First-principles data

* NF₃ adsorbed on fluorinated bixbyite In₂O₃(111) with 3.4 bridging F per nm², molecular adsorption, coverage 0.56 nm⁻²: r2SCAN+rVV10 (remark: at best metastable, as a reacted form is lower in r2SCAN+rVV10) shortest bond from adsorbate N to surface In 2.73 Å, largest Δr(F–N) upon adsorption -0.028 Å